ordered Sn0.25Si0.75(100) surface (space group P2/m, no. 10), 17.1 Å film, hydrogen-capped
functional: r²SCAN
surface energy relative to the bulk and H2 molecules: 0.238 J/m²

MoN (space group P63/mmc)
functional: r²SCAN
remark: doubtful: it includes the strain energy of another functional's geometry
energy of formation: -0.5 eV/atom
observed: MoN (phase not stated): formation enthalpy -0.363 eV/atom

Y2GeI2 (space group R-3m, no. 166), sheet, 1 layer
functional: r2SCAN+rVV10
cleavage energy: 0.2 J/m2

γ-zirconium monohydride(101) surface, 5.4 Å film
functional: GGA-PBE
surface energy: 1.5 J/m2